DFT results

Rb_Ba in Al2PdPtBa (Cmme, No. 67) (1 in every 6 substituted) was studied in r²SCAN, where its energy of substitution equals 1.85 eV.
A (101) slab of Zn2Cu4Y (I4/mmm, No. 139) (11.6 Å slab) was studied in HISS, where its vacuum work function equals 4.51 eV.